DFT results

threefold-coordinated Si atom (Si_3≡Si•) near the interface of ZrO2/SiO2 on Si(001), 0.6 Å deep in Si, interface 1, top SiO2/Si(001) interface by TASK (remark: one site in one model; the same calculation in HSE06 failed its lab check) → effective Hubbard correlation energy U of the defect at charge 0 0.84 eV
N on O's site in amorphous In-Zn oxide (In:Zn = 5:1), at an O site originally bonded to In at 2.09 Å, In at 2.14 Å, In at 2.19 Å by DD-PBE0 (remark: a learned potential made the glass; not checked against measurements, and a related check on crystals missed; a single hole may be bound too weakly; one site in one model) → effective correlation energy U -0.34 eV